- Cd2Pb4Se5Te (space group P-3m1): DFT-HSE06 wavenumber of the lowest-lying optical phonon at the Brillouin zone centre (negative if imaginary) 24.40 cm^-1
- sodium diselenide (space group P-62m): DFT-r2SCAN volume 25 A^3/atom